LaRu3Si2 in No. 191 by DFT (PBEsol) => density of states within about 0.4 eV of the Fermi level 0.827 states/eV per atom
CSi5 in No. 187 by GFN1-xTB (tight binding) => density of states within about 0.4 eV of the Fermi level 0.136 states/eV per atom
NbWMo2Se8 in No. 25 by GFN1-xTB (tight binding) => density of states within about 0.4 eV of the Fermi level 0.357 states/eV per atom
Pd12Zr2GeSi3 in No. 174 by r2SCAN meta-GGA => density of states within about 0.4 eV of the Fermi level 0.342 states/eV per atom
Mg3Au in P63/mmc, Cu substituting for Mg (11-fold site), under -0.8% of biaxial strain in the (0001) plane, 1 in 24 by PW91 => density of states within about 0.4 eV of the Fermi level 0.310 states/eV per atom
L12 lanthanum tristannide, neutral La self-interstitial (La_i), supercell of 32 atoms by DFT (PBEsol) => density of states within about 0.4 eV of the Fermi level 0.531 states/eV per atom
PtTe in R-3m by MS2 => density of states within about 0.4 eV of the Fermi level 0.442 states/eV per atom
NbWSe3Te in No. 6 by r²SCAN+rVV10 => density of states within about 0.4 eV of the Fermi level 0.399 states/eV per atom
ZnSiSb2 in R3m by DFT (PBEsol) => density of states within about 0.4 eV of the Fermi level 0.226 states/eV per atom
NbMo2CrN4 in No. 187 by DFT (PBEsol) => density of states within about 0.4 eV of the Fermi level 0.461 states/eV per atom
Ti2CN in No. 166, substitutional Mo impurity at the Ti site (Mo_Ti), doped with 25% molybdenum by DFT-LDA => density of states within about 0.4 eV of the Fermi level 0.359 states/eV per atom
Be12Ti in I4/mmm, neutral Be vacancy (14-fold site), 52-atom cell by DFT (PBE) => density of states within about 0.4 eV of the Fermi level 0.229 states/eV per atom
Pb3C2Sn in No. 20 by DFT (PBEsol) => density of states within about 0.4 eV of the Fermi level 0.274 states/eV per atom
Ta2WMoN4 in No. 187 by DFT-LDA => density of states within about 0.4 eV of the Fermi level 0.317 states/eV per atom
LaY in No. 156, substitutional K impurity at the La site (K_La) (site 1 of 2), doped with 4.17% potassium by r2SCAN meta-GGA => density of states within about 0.4 eV of the Fermi level 1.438 states/eV per atom
MoSiC2 in P63mc by DFT (PBEsol) => density of states within about 0.4 eV of the Fermi level 0.453 states/eV per atom
NbVC in No. 156 by r2SCAN meta-GGA => density of states within about 0.4 eV of the Fermi level 0.531 states/eV per atom
CoNi3Si8 in No. 47, neutral Co self-interstitial (Co_i), supercell of 24 atoms by DFT (PBEsol) => density of states within about 0.4 eV of the Fermi level 0.198 states/eV per atom
Ta2W3Ge2Si8 in No. 42, substitutional Ga impurity at the Ge site (Ga_Ge), doped with 16.7% gallium by DFT (PBEsol) => density of states within about 0.4 eV of the Fermi level 0.256 states/eV per atom
Pd6GeSi2 in No. 143 by r2SCAN meta-GGA => density of states within about 0.4 eV of the Fermi level 0.214 states/eV per atom
ReCoP in No. 62 by DFT (PBE) => density of states within about 0.4 eV of the Fermi level 0.815 states/eV per atom
Ni11Ge2Te4 in P4mm, S substituting for Te (site 4 of 4), 25% S by optB86b-vdW => density of states within about 0.4 eV of the Fermi level 0.643 states/eV per atom
ZrTiSi4 in F222, W substituting for Ti, 16.7% W by r2SCAN meta-GGA => density of states within about 0.4 eV of the Fermi level 0.303 states/eV per atom
Ge5Si3C2 in No. 8 by SCAN => density of states within about 0.4 eV of the Fermi level 0.065 states/eV per atom
rutile-type chromium dioxide, neutral Cr-site vacancy (V_Cr), supercell of 24 atoms by DFT (PBEsol) => density of states within about 0.4 eV of the Fermi level 0.390 states/eV per atom, spin polarisation near the Fermi level 71.59 %, net spin moment of the cell 9.997 μB, largest spin moment on one atom 1.873 μB
Al6N5P in No. 156 by DFT (PBE) => density of states within about 0.4 eV of the Fermi level 0.076 states/eV per atom
Ni2TlS2 in No. 139, substitutional Se impurity at the S site (Se_S), site fraction 1/10 by DFT (PBE) => density of states within about 0.4 eV of the Fermi level 0.924 states/eV per atom
MnCrIr6Si8 in No. 146 by r2SCAN meta-GGA => density of states within about 0.4 eV of the Fermi level 0.387 states/eV per atom, spin polarisation near the Fermi level -18.14 %, largest spin moment on one atom 2.205 μB
NbAs2 in I4/mmm, Ti substituting for Nb, 11.1% Ti by r2SCAN meta-GGA => density of states within about 0.4 eV of the Fermi level 0.436 states/eV per atom
ZrWS3Se in No. 156, neutral S-on-Se antisite defect (S_Se), supercell of 24 atoms by GFN1-xTB (tight binding) (remark: doubtful: it relaxed to a cell whose proportions differ from the given one's by over 8%) => density of states within about 0.4 eV of the Fermi level 0.265 states/eV per atom
TaNbAl6 in No. 12 by DFT (PBEsol) => density of states within about 0.4 eV of the Fermi level 0.168 states/eV per atom
PbGe7 in No. 156, neutral Pb-site vacancy (V_Pb), supercell of 32 atoms by DFT-LDA => density of states within about 0.4 eV of the Fermi level 0.282 states/eV per atom